Computed values

Calculations on Sc5Ge2Se2 (#64) with r2SCAN+rVV10 yield a net spin moment of 0.26 μ_B/atom.

With SCAN, we obtain for orthorhombic LaInO3 (Pnma) a net spin moment of 0.00 μ_B/atom.

Calculations on ZrBe16Ge7Si8P32 (#82) with r2SCANh yield a net spin moment of 0.00 μ_B/atom.

Calculations on Tl2MnGeTe4 (#121) with r²SCAN yield a net spin moment of 0.00 μ_B/atom.

With r²SCAN, we obtain for Pr4Al3Si (#25) (remark: 4f moments left out) a net spin moment of 0.00 μ_B/atom.

With r2SCAN+rVV10, we obtain for La2Mg7 (P-3m1) a net spin moment of 0.00 μ_B/atom.

Calculations on HfSnS3 (#62) with r2SCAN+rVV10 yield a net spin moment of 0.00 μ_B/atom.

With r²SCAN, we obtain for RbPd3O6 (#12) a net spin moment of 0.00 μ_B/atom.

Calculations on Sc7Si2Te2 (Imm2) with r²SCAN yield a net spin moment of 0.00 μ_B/atom.

With r2SCAN+rVV10, we obtain for MgAl2S4 (#164) a net spin moment of 0.00 μ_B/atom.

With r²SCAN, we obtain for PdPtSi2 (#11) a net spin moment of 0.00 μ_B/atom.

Calculations on HgGa2O4 (#227) with r²SCAN yield a net spin moment of 0.00 μ_B/atom.

With optB86b-vdW, we obtain for BiTeSe4 (#10) a net spin moment of 0.00 μ_B/atom.

With r2SCAN+U, we obtain for MgAs2O6 (#162) a net spin moment of 0.00 μ_B/atom.

With r2SCAN+rVV10, we obtain for BaSrPrNbO6 (#2) (remark: 4f moments left out) a net spin moment of 0.00 μ_B/atom.

Calculations on Sn5Se6 (#166) with r2SCAN+rVV10 yield a net spin moment of 0.00 μ_B/atom.